Computed values

rev-vdW-DF2 run on IrNbTa2 (Fm-3m, cubic), neutral vacant tantalum site, 32 atoms per supercell, pure elements as reference (remark: doubtful: it includes the strain energy of another functional's geometry) finished: defect formation energy = 3.4 eV
PBE+D3(BJ) run on 2H-tungsten diselenide (P6_3/mmc, hexagonal), neutral vacant tungsten site, 24-atom simulation cell, Se-rich chemical potentials finished: defect formation energy = 3.2 eV
GGA-PBE run on Si2CGe (P-4m2, tetragonal), neutral silicon antisite on the carbon site, 32 atoms per supercell, pure elements as reference (remark: doubtful: it includes the strain energy of another functional's geometry) finished: defect formation energy = -0.2 eV
r²SCAN run on Cr4AlCuS8 (I-4m2, tetragonal), neutral vacant chromium site, 28 atoms per supercell, pure elements as reference (remark: doubtful: it includes the strain energy of another functional's geometry) finished: defect formation energy = 4.5 eV
r²SCAN run on silicon carbide (SiC) (C2/m, monoclinic), neutral vacant silicon site (4-fold site), 48-atom simulation cell, Si-rich chemical potentials finished: defect formation energy = 2.4 eV
GGA-PBE run on ordered Sn0.25Si0.25Ge0.5 (P-4m2, tetragonal), neutral interstitial oxygen atom, 32 atoms per supercell, pure elements as reference finished: defect formation energy = -2.3 eV
GGA-PBE run on Al5CuNi (R3m, rhombohedral), neutral nickel antisite on the copper site, 28 atoms per supercell, pure elements as reference (remark: doubtful: it includes the strain energy of another functional's geometry) finished: defect formation energy = -0.6 eV
r²SCAN run on SnMg2GeO6 (R3, rhombohedral), neutral tin interstitial, 40 atoms per supercell, pure elements as reference (remark: doubtful: it includes the strain energy of another functional's geometry) finished: defect formation energy = 7.2 eV
AM05 run on Zn2SrP2 (P-3m1, trigonal), neutral zinc interstitial, 30 atoms per supercell, pure elements as reference (remark: doubtful: it includes the strain energy of another functional's geometry) finished: defect formation energy = 1.9 eV
GGA-PBE run on Zn5CdO6 (P3m1, trigonal), neutral zinc interstitial, 36 atoms per supercell, pure elements as reference finished: defect formation energy = 1.4 eV
r²SCAN run on GaNaSe2 (I4/mcm, tetragonal), neutral vacant selenium site, 32 atoms per supercell, pure elements as reference finished: defect formation energy = 2.8 eV
GGA-PBEsol run on pyrochlore lanthanum dititanate, neutral vacant lanthanum site, 44 atoms per supercell, pure elements as reference finished: defect formation energy = 12.3 eV
PET-OMAD-S+D3(BJ) (machine-learned potential) run on ordered Ta0.5Nb0.5P (Pc, monoclinic), neutral tantalum antisite on the niobium site, 32 atoms per supercell, pure elements as reference finished: defect formation energy = 0.1 eV
MACE-MPA-0 (machine-learned potential) run on Si3C (P3m1), neutral O interstitial, 36-atom cell, Si-rich finished: defect formation energy = -3.0 eV
WC run on spinel tin nitride, neutral vacant tin site (4-fold site), 28-atom simulation cell, Sn-rich chemical potentials (remark: doubtful: it includes the strain energy of another functional's geometry) finished: defect formation energy = 8.0 eV
revTPSS run on cubic thallium iodide, neutral iodine interstitial, 32-atom simulation cell, I-rich chemical potentials (remark: doubtful: it includes the strain energy of another functional's geometry) finished: defect formation energy = 1.3 eV
PET-OMat-S (machine-learned potential) run on Al3B5N8 (Cm, monoclinic), neutral boron antisite on the aluminum site (site 2 of 3), 32 atoms per supercell, pure elements as reference finished: defect formation energy = -0.1 eV
r²SCAN run on Mg5Se2Te3 (C2/m), neutral Te vacancy (site 2 of 2), 40-atom cell, from the pure elements finished: defect formation energy = 3.6 eV
r²SCAN run on B2NP (R3m, rhombohedral), neutral phosphorus antisite on the boron site (next to 3 N and 1 P), 28 atoms per supercell, pure elements as reference (remark: doubtful: it includes the strain energy of another functional's geometry) finished: defect formation energy = 2.6 eV
rVV10 run on HfTi3CN3 (P4/mmm, tetragonal), neutral vacant hafnium site, 32 atoms per supercell, pure elements as reference (remark: doubtful: it includes the strain energy of another functional's geometry) finished: defect formation energy = 4.4 eV
SevenNet-l3i5 (machine-learned potential) run on Ta2YLaO8 (C2, monoclinic), neutral vacant oxygen site (site 4 of 4), 24 atoms per supercell, pure elements as reference finished: defect formation energy = 6.8 eV
GGA-PBE run on In4P2AsSb (Amm2), neutral As-on-In antisite (next to 2 P and 2 Sb), 32-atom cell, from the pure elements finished: defect formation energy = 1.2 eV
GGA-PBEsol run on Al3Ag3TaTi (Pmm2, orthorhombic), neutral tantalum antisite on the silver site (next to 4 Ag, 6 Al, 2 Ta and 2 Ti), 32 atoms per supercell, pure elements as reference finished: defect formation energy = -0.3 eV
PBE+D3(BJ) run on W4S7Te (P3m1), neutral S vacancy (site 3 of 7), 36-atom cell, from the pure elements finished: defect formation energy = 3.6 eV